Computed values

TASK gives Cu2ZnSnO4 [Pmm2, No. 25] an average DOS within approximately ±0.4 eV of the Fermi level of 0.134 states/eV per atom, a spin polarisation of the electronic states near the Fermi level of -2.28 % and a maximum atom-resolved spin moment of 0.592 μB.
DFT-HSE06 gives a neutral single vacancy (V_Mn) (site 2 of 2) in Mn [P63/mmc, No. 194] (36-atom supercell) an average DOS within approximately ±0.4 eV of the Fermi level of 0.824 states/eV per atom.
rVV10 gives Ta7PbW8 [C2/m, No. 12] (large pair separation) an average DOS within approximately ±0.4 eV of the Fermi level of 0.697 states/eV per atom.
DFT-HSE06 gives a substitutional boron impurity at the carbon site (B_C) in NbCrGaC [P63mc, No. 186] (1 in every 8 substituted) an average DOS within approximately ±0.4 eV of the Fermi level of 0.393 states/eV per atom.
DFT-r2SCAN predicts that a substitutional silicon impurity at the gallium site (Si_Ga) (3-fold site) in Ba4SrInGa5 [P-6m2, No. 187] (1 in every 20 substituted) has an average DOS within approximately ±0.4 eV of the Fermi level of 0.559 states/eV per atom.
HSEsol gives a substitutional chlorine impurity at the oxygen site (Cl_O) in La2BiO2 [I4/mmm, No. 139] (1 in every 10 substituted) (remark: doubtful: the average over energy may be far from the value at the Fermi level itself, and can even change the other way) an average DOS within approximately ±0.4 eV of the Fermi level of 0.074 states/eV per atom.
optPBE-vdW gives K4NiO4 [C2/m, No. 12] an average DOS within approximately ±0.4 eV of the Fermi level of 0.657 states/eV per atom, a spin polarisation of the electronic states near the Fermi level of -79.86 % and a maximum atom-resolved spin moment of 0.818 μB.
DFT-r2SCAN predicts that a substitutional indium impurity at the silver site (In_Ag) (site 3 of 3) in CaAg6Al6 [C2/m, No. 12] (1 in every 12 substituted) has an average DOS within approximately ±0.4 eV of the Fermi level of 0.275 states/eV per atom.
DFT-PBEsol predicts that Zn substituting for Ga (site 2 of 3) in MnGa6 [Cmcm] (1 in 24) has an average DOS within approximately ±0.4 eV of the Fermi level of 0.336 states/eV per atom.
v2-sregTM gives Ca2MgAu3Al4 [P-4m2, No. 115] an average DOS within approximately ±0.4 eV of the Fermi level of 0.488 states/eV per atom.
TASK gives Sn8Si7C [P1, No. 1] an average DOS within approximately ±0.4 eV of the Fermi level of 0.090 states/eV per atom.
DFT-HSE06 gives TiVC [I-4m2, No. 119] an average DOS within approximately ±0.4 eV of the Fermi level of 0.388 states/eV per atom.
r2SCAN+rVV10 gives a substitutional aluminum impurity at the silicon site (Al_Si) in Mn3Co4Si [I4/mmm, No. 139] (1 in every 4 substituted) an average DOS within approximately ±0.4 eV of the Fermi level of 0.577 states/eV per atom, a spin polarisation of the electronic states near the Fermi level of 68.11 %, a M_tot per cell of 51 μB and a maximum atom-resolved spin moment of 3.161 μB.
DFT-PBEsol predicts that a neutral O interstitial in SrZn3Ga2 [P6/mmm] (36-atom cell) has an average DOS within approximately ±0.4 eV of the Fermi level of 0.326 states/eV per atom.
DFT-PBEsol predicts that a neutral vacancy on the manganese sublattice (V_Mn) (site 4 of 4) in TiTa3Mn8 [P3m1, No. 156] (36-atom supercell) has an average DOS within approximately ±0.4 eV of the Fermi level of 1.345 states/eV per atom, a spin polarisation of the electronic states near the Fermi level of 0.72 % and a maximum atom-resolved spin moment of 0.216 μB.
DFT-HSE06 gives a substitutional nickel impurity at the platinum site (Ni_Pt) in MgPtIn4 [I4/mcm, No. 140] (1 in every 4 substituted) an average DOS within approximately ±0.4 eV of the Fermi level of 0.333 states/eV per atom.
HSEsol gives Y substituting for La in La2Cu2O5 [Pbam] (1 in 8) an average DOS within approximately ±0.4 eV of the Fermi level of 0.178 states/eV per atom.
r2SCAN+SOC gives TaNbC2 [R3m, No. 160] an average DOS within approximately ±0.4 eV of the Fermi level of 0.333 states/eV per atom.
vdW-DF-cx predicts that a substitutional tin impurity at the zinc site (Sn_Zn) (6-fold site) in Zr3Zn3N [Fd-3m, No. 227] (1 in every 12 substituted) has an average DOS within approximately ±0.4 eV of the Fermi level of 0.629 states/eV per atom.
vdW-DF3-opt1 predicts that MoRu10Co [R-3, No. 148] has an average DOS within approximately ±0.4 eV of the Fermi level of 1.122 states/eV per atom.
DFT-HSE06 predicts that Na substituting for Sr in Sr2NiTaO6 [I4/m] (1 in 8) has an average DOS within approximately ±0.4 eV of the Fermi level of 0.069 states/eV per atom, a spin polarisation of the electronic states near the Fermi level of 99.50 %, a M_tot per cell of 3 μB and a maximum atom-resolved spin moment of 0.832 μB.
DFT-r2SCAN gives CoAl12 [Im-3] an average DOS within approximately ±0.4 eV of the Fermi level of 0.374 states/eV per atom.
DFT-PBEsol gives Mn6CoPt [P4/mmm, No. 123] (remark: doubtful) an average DOS within approximately ±0.4 eV of the Fermi level of 0.871 states/eV per atom, a spin polarisation of the electronic states near the Fermi level of -6.34 % and a maximum atom-resolved spin moment of 2.589 μB.
r2SCAN+SOC predicts that Ta substituting for Sc (next to 2 In, 2 Mg and 8 Sc) in MgSc6In [P4/mmm] (1 in 24) has an average DOS within approximately ±0.4 eV of the Fermi level of 1.303 states/eV per atom.